Calculated properties

## FeLaSi$_{2}$ (100) (Cmcm), 10.3 Å film
r2SCAN meta-GGA results
magnetic moment: 0.61 μB/atom

## nickel metavanadate (NiV$_{2}$O$_{6}$) (C2/c), (001) face, 5.3 Å film
DFT (PBEsol) results
magnetic moment: 0.22 μB/atom

## Gd$_{2}$InPd$_{6}$ (P-3m1)
LDA+U results
magnetic moment: 1.59 μB/atom

## Ru3RhCo3 (R3m), (11-20) surface, 6.5 Å film
vdW-DF2 results
magnetic moment: 0.66 μB/atom

## EuSnF7 (P21), (100) surface, 11.8 Å film
HSE06 hybrid DFT results
magnetic moment: 0.67 μB/atom

## Fe$_{4}$Si$_{2}$Tm (100) (P4$_{2}$/mnm), 3.5 Å film
DFT (PBEsol) results
magnetic moment: 1.18 μB/atom

## FeKMo$_{2}$O$_{8}$ (P-3m1)
DFT (PBEsol) results
magnetic moment: 0.42 μB/atom

## tetragonal U2O2Te(101) surface (I4/mmm, No. 139), film 3.7 angstroms in thickness
PBEsol+U results
magnetic moment: 1.20 μB/atom

## BaMnO$_{6}$SrZr (F-43m)
DD-RSH-CAM results
remark: not the ground state
magnetic moment: 0.30 μB/atom

## CuGdO$_{2}$ (11-20) (R-3m), 5.4 Å film
HSE06 hybrid DFT results
magnetic moment: 1.75 μB/atom

## cerium bromide (CeBr$_{3}$) (P6$_{3}$/m)
HISS results
magnetic moment: 0.25 μB/atom

## Np2Rh2In (P4/mbm)
PBEsol+D3(BJ)-ATM results
magnetic moment: 1.34 μB/atom

## gadolinium pyrogermanate (Gd$_{2}$Ge$_{2}$O$_{7}$) (C2/m)
SCAN+rVV10 results
magnetic moment: 1.27 μB/atom

## CuNiO$_{7}$V$_{2}$ (Cc)
AM05 results
remark: doubtful: the run may have ended in a false, metastable or unconverged electronic or spin state
magnetic moment: 0.18 μB/atom

## As$_{2}$BaO$_{8}$V (100) (C2/m), 8.2 Å film
HSE06 hybrid DFT results
magnetic moment: 0.08 μB/atom

## Ba$_{2}$NbO$_{6}$Tb (100) (I4/m), 5.9 Å film
r2SCAN meta-GGA results
magnetic moment: 0.60 μB/atom